Computed values

Q: What does r2SCAN + T-matrix and Boltzmann transport give for Fe_Zn in GaInZnO₄ in R3m, No. 160 (ordered model, charge +2, 4 unpaired electrons, no free-carrier scattering, 1e20 defects/cm³) (remark: this method missed its lab check on dopants that give free carriers; leaves out scattering by the defect's spin or reorientation; the real, disordered material conducts heat much less well)?
A: The mean phonon-defect scattering rate τ⁻¹ at 1.5 THz from the mass perturbation V_M alone is 0.012 ns⁻¹.